Calculated properties

r2SCAN+rVV10 run on H2Se adsorbed at the fluorinated (-111) face of monoclinic HfO2, 18.3 F per square nanometre, intact molecule, surface coverage 0.76 nm^-2 (remark: the surface is metastable, as it has a lower form; a bond of the surface opens) finished: shortest Se(adsorbate)-Hf(surface) bond length = 3.09 Å, largest-magnitude change in Se-H bond length on adsorption (signed) = 0.005 Å